DFT results

| Formula | Functional | Calculated largest eigenvalue gap in the neighborhood of the Fermi level [eV] | Calculated HOMO-LUMO energy gap ΔE<sub>HL</sub> [eV] |
|---|---|---|---|
| orthorhombic perovskite GaYO<sub>3</sub> | HSE06 | 5.819 | 5.819 |